triclinic GdAgCd₁₀O₈S₄ (space group P1, triclinic) | DFT (r2SCAN) | G-modulus 20 GPa | elastic modulus (E) 55 GPa
monoclinic Mg₃Ga₄Al₂Te₁₂ (space group C2, monoclinic) | DFT (r2SCAN) | G-modulus 17 GPa | elastic modulus (E) 42 GPa
tetragonal Hf₅Ge₃Si₂O₂₀ (space group I4̄, tetragonal) | DFT (r2SCAN) | G-modulus 107 GPa | elastic modulus (E) 281 GPa
V2W3O14 (space group R-3m) | r2SCAN+U+rVV10 | G-modulus 48 GPa | elastic modulus (E) 113 GPa
triclinic NiSnF₄ (space group P1̄, triclinic) | r2SCAN+U | G-modulus 32 GPa | elastic modulus (E) 74 GPa
tetragonal CaEr₃Co₇Si₇ (space group P4/nmm, tetragonal) | DFT (PBEsol) | G-modulus 80 GPa | elastic modulus (E) 192 GPa
HgBeO2 (space group P1) | r2SCAN+rVV10 | G-modulus 36 GPa | elastic modulus (E) 93 GPa
triclinic Li₂Mo₂O₇ (lithium dimolybdate) (space group P1̄, triclinic) | r2SCAN+rVV10 | G-modulus 23 GPa | elastic modulus (E) 59 GPa
gamma-copper(II) molybdate | r2SCAN+U | G-modulus 40 GPa | elastic modulus (E) 104 GPa
monoclinic Bi₃SbS₆ (space group Pm, monoclinic) | r2SCAN+rVV10 | G-modulus 11.8 GPa | elastic modulus (E) 31.7 GPa
cubic K₃BiS₃ (space group P2₁3, cubic) | r2SCAN+rVV10 | G-modulus 11 GPa | elastic modulus (E) 28 GPa
LaY2Al5O12 (space group I41/acd) | DFT (r2SCAN) | G-modulus 106 GPa | elastic modulus (E) 265 GPa
hexagonal Ta₃SbSe₃ (space group P6₃/m, hexagonal) | r2SCAN+rVV10 | G-modulus 42 GPa | elastic modulus (E) 109 GPa
Ba2Ge (space group Pnma) | DFT (r2SCAN) | G-modulus 12 GPa | elastic modulus (E) 32 GPa
trigonal Co₃PtCu₂ (space group P3̄m1, trigonal) | DFT (r2SCAN) | G-modulus 80 GPa | elastic modulus (E) 213 GPa
triclinic LiScHf₅Zr₁₄O₃₉ (space group P1, triclinic) | DFT (r2SCAN) | G-modulus 93 GPa | elastic modulus (E) 241 GPa
orthorhombic FeGaAlSe₄ (space group P222, orthorhombic) | DFT (r2SCAN) | G-modulus 26 GPa | elastic modulus (E) 66 GPa
beta-C2S | DFT (r2SCAN) | G-modulus 57 GPa | elastic modulus (E) 145 GPa [measured: Ca2SiO4 (phase not stated): Young's modulus = 140 GPa]
orthorhombic FeB₄ (iron tetraboride) (space group Pnnm, orthorhombic) | DFT (r2SCAN) | G-modulus 206 GPa | elastic modulus (E) 498 GPa
SnGe2As4 (space group I-4) | r2SCAN+rVV10 | G-modulus 30 GPa | elastic modulus (E) 75 GPa
tetragonal Ca₁₀Sb₂Te₇ (space group I4̄m2, tetragonal) | r2SCAN+rVV10 | G-modulus 26 GPa | elastic modulus (E) 65 GPa
cubic KNaHgTe (space group F4̄3m, cubic) | r2SCAN+rVV10 | G-modulus 10 GPa | elastic modulus (E) 26 GPa
cubic Ni₆Sn₂C (space group Fm3̄m, cubic) | DFT (PBEsol) | G-modulus 58 GPa | elastic modulus (E) 157 GPa
HfZrC2 (space group R-3m) | DFT (r2SCAN) | G-modulus 183 GPa | elastic modulus (E) 437 GPa
tetragonal Th₂Pd₂Sn (space group P4/mbm, tetragonal) | DFT (LDA) | G-modulus 38 GPa | elastic modulus (E) 102 GPa
trigonal PtAu₂ (space group P3̄m1, trigonal) | DFT (r2SCAN) | G-modulus 36 GPa | elastic modulus (E) 103 GPa
tetragonal Ta₂Co₂GaSb (space group P4̄m2, tetragonal) | r2SCAN+rVV10 | G-modulus 105 GPa | elastic modulus (E) 267 GPa
orthorhombic GaSbO₄ (gallium antimonate) (space group P2₁2₁2, orthorhombic) | DFT (r2SCAN) | G-modulus 100 GPa | elastic modulus (E) 258 GPa
BiZnReO7 (space group P-3) | r2SCAN+rVV10 | G-modulus 24 GPa | elastic modulus (E) 63 GPa
orthorhombic CdSiP₂ (cadmium silicon phosphide) (space group Pna2₁, orthorhombic) | r2SCAN+rVV10 | G-modulus 41 GPa | elastic modulus (E) 107 GPa
Ba2AgO(PO4) (space group Pbcm) | DFT (r2SCAN) | G-modulus 26 GPa | elastic modulus (E) 67 GPa
tetragonal TaNb₂Bi (space group P4/nmm, tetragonal) | DFT (r2SCAN) | G-modulus 23 GPa | elastic modulus (E) 62 GPa